At the r2SCAN level, HP-LaPtSn shows a minimum platinum–tin bond distance d_min of 2.84 Å and a minimum lanthanum–platinum bond distance d_min of 3.13 Å. At the r2SCAN level, Hg2PdPuO6 (C2/m, No. 12) shows a minimum plutonium–oxygen bond distance d_min of 1.89 Å, a minimum palladium–oxygen bond distance d_min of 1.99 Å and a minimum mercury–oxygen bond distance d_min of 2.18 Å.